First-principles data

According to r2SCAN+rVV10 + harmonic transition-state theory on rescaled rev-vdW-DF2 geometries and vibrations, inward hopping of H at the Ru (10-11) facet (1.5 H atoms/nm², from its most stable site up to 2.15 Å deep to that 2.15 to 4.3 Å deep, no tunneling) (remark: the same calculation in rev-vdW-DF2 missed its lab check) has a log₁₀ rate constant (s⁻¹) at 200 °C of 8.2, a log₁₀ rate constant (s⁻¹) at 300 °C of 9.1 and a log₁₀ rate constant (s⁻¹) at 400 °C of 9.7.